Calculated properties

AgNY3 [Imma] / r2SCAN / real part of the dielectric constant at a wavelength of 633 nm 2.5 / imaginary part of the dielectric function at 633 nm 10
CoIrTe6 [R-3] / r2SCAN / number of electrons in occupied 5p states per Te atom 4.1 / barycentre of the filled part of the Te 5p band referenced to the Fermi energy -3.48 eV
Pd7Zr [I4/mmm] / r2SCAN / V/N 16 Å³/atom
TiZnAl [P-6m2] / r2SCAN / Bader volume averaged over Ti sites 12.0 Å³ / Bader volume averaged over Zn sites 20.5 Å³ / Bader volume averaged over Al sites 13.4 Å³
Co4Sc5Zn [P4/mmm] / r2SCAN / C11 177 GPa / C12 53.1 GPa / C13 53.7 GPa / C33 167 GPa / C44 60.6 GPa / C66 60.2 GPa
CaSn2Sr [Pmc21] / r2SCAN / Fermi-level density of states 0.38 per eV per atom
Rb2Nb3Cl9 [C2/m] / r²SCAN+rVV10 / incompressibility 16 GPa
C8H6Cl2O2 [P-1] / r²SCAN+rVV10 / bulk/shear modulus ratio 1.83 / speed of longitudinal sound waves 3.64 km/s / vt 2.05 km/s / average sound velocity 2.28 km/s / θ_Debye 306 K / minimal lattice thermal conductivity (k_min) 0.88 W/mK